Formula	Symmetry	System	Method	Result
NiAs-type titanium(II) selenide	#194	point defect Mn_Ti, 1 in 18	DFT-r2SCAN	unit cell dimension a 3.574 angstrom; lattice parameter c 6.560 angstrom; mean dopant–neighbour distance over the 6 closest atoms 2.646 angstrom; relative change in mean atomic volume 5.776 %
TiWO4	#4	-	DFT-r2SCAN	unit cell dimension a 4.876 angstrom; lattice parameter b 4.764 angstrom; lattice parameter c 5.254 angstrom; calculated density 8.257 g/cm³; mean nearest-neighbour (NN) spacing 1.974 angstrom; angle β between the conventional lattice vectors a and c 102.9 deg
LaFeCN	P4/nmm	-	DFT-r2SCAN	unit cell dimension a 3.616 angstrom; lattice parameter c 7.458 angstrom
ordered GaAs0.625Sb0.375	#25	-	DFT-r2SCAN	unit cell dimension a 4.140 angstrom; lattice parameter b 8.285 angstrom; lattice parameter c 11.64 angstrom
Ni4Nb5P4	#2	point defect Co_Ni, 1 in 8	DFT-r2SCAN	unit cell dimension a 3.509 angstrom; lattice parameter b 7.226 angstrom; lattice parameter c 7.244 angstrom; mean dopant–neighbour distance over the 3 closest atoms 2.185 angstrom; relative change in mean atomic volume -0.126 %
Zn2Pd8Se	#123	-	DFT-r2SCAN	unit cell dimension a 3.914 angstrom; lattice parameter c 10.95 angstrom
RbICl6	#166	-	DFT-HSE06	unit cell dimension a 10.37 angstrom; lattice parameter c 8.672 angstrom; calculated density 2.620 g/cm³; mean nearest-neighbour (NN) spacing 2.598 angstrom; Rb–neighbour distance averaged over the 12 closest atoms 3.748 angstrom
HgFr2F6	#225	-	DFT-r2SCAN	unit cell dimension a 9.306 angstrom
Al5InP2As4	#1	point defect Si_As (site 1 of 4), 1 in 8	DFT-r2SCAN	unit cell dimension a 3.971 angstrom; lattice parameter b 6.643 angstrom; lattice parameter c 10.62 angstrom; mean dopant–neighbour distance over the 4 closest atoms 2.446 angstrom; relative change in mean atomic volume 0.162 %
rhombohedral perovskite CuLaO3	-	point defect Br_Cu, 1 in 8	DFT-r2SCAN	unit cell dimension a 5.524 angstrom; lattice parameter c 13.41 angstrom; mean dopant–neighbour distance over the 6 closest atoms 1.866 angstrom; relative change in mean atomic volume 3.143 %
InZr4Ge	#124	-	DFT-r2SCAN	unit cell dimension a 6.787 angstrom; lattice parameter c 5.593 angstrom
cubic columbium carbide	-	point defect Fe_Nb, 1 in 27	DFT-PBEsol	unit cell dimension a 4.442 angstrom; mean dopant–neighbour distance over the 6 closest atoms 2.191 angstrom; relative change in mean atomic volume -0.561 %